When the TiN/HfO2 (2.1 nm)/SiO2 (0.7 nm) stack with 1 Al and 2 Zr in the cap plane, 3 vacancies in the oxygen plane, 4 vacancies in the contact plane and 1 O in the second plane is calculated with our DFT code (PBE), the Vth is 0.0303 V, the log₁₀ of the gate dielectric leakage is -4.00 A/cm², the channel charge density is 10.0 10¹²/cm², the effective work function of the gate electrode (Φ_m,eff) is 4.24 eV and the W_sep is 8.56 J/m^2.

We ran our DFT code (PBE) on TaC on 1.8 nm HfO2 and 0.5 nm SiO2, oxygen plane with 3 C, contact plane with 4 Hf and found that its Vth is 0.350 V, its log₁₀ of the gate dielectric leakage is -2.91 A/cm², its channel charge density is 6.31 10¹²/cm², its effective work function of the gate electrode (Φ_m,eff) is 4.54 eV and its W_sep is 8.32 J/m^2.

When the WC–HfO2–SiO2 trilayer (HfO2 thickness 2.3 nm, SiO2 thickness 0.5 nm, cap-plane Y count 1, O-plane C count 3) is calculated with VASP (PBE), the Vth is 0.516 V, the log₁₀ of the gate dielectric leakage is -6.20 A/cm², the channel charge density is 2.85 10¹²/cm² and the effective work function of the gate electrode (Φ_m,eff) is 4.72 eV.

We ran drift-diffusion with the PBEsol barrier (HSE06 oxide band edges) on the high-k/metal gate stack of TiC, 1.8 nm HfO2 and 0.74 nm interfacial SiO2 whose cap plane contains 1 Al, oxygen plane 2 N and contact plane 4 Hf and found that its Vth is 0.0497 V and its channel charge density is 9.89 10¹²/cm².

We ran our DFT code (LDA) on HfN on 2.1 nm HfO2 and 0.5 nm SiO2, cap plane with 2 Nb, oxygen plane with 3 C and found that its Vth is 0.531 V, its log₁₀ of the gate dielectric leakage is -5.33 A/cm², its channel charge density is 2.74 10¹²/cm², its effective work function of the gate electrode (Φ_m,eff) is 4.73 eV and its W_sep is 9.21 J/m^2.